Simulation summary

At the HSE06 hybrid DFT level, a (010) surface slab of CaPtGa₂ (about 10 Å thick, with barium in place of the outermost calcium) shows a work function of 1.75 eV.
According to MS1, orthorhombic PdGa₃(1 0 0) (space group Cmcm) (t_film = 8.5 Å) has a work function of 4.04 eV.
According to r2SCAN+rVV10, rhombohedral W₆Ni₇(10-11) (space group R-3m) (t_film = 12.1 Å) has a work function of 4.68 eV.
At the r2SCAN+SOC level, monoclinic Y₅HfP₆(0 1 0) (space group C2/m) (t_film = 5.9 Å) shows a work function of 3.25 eV.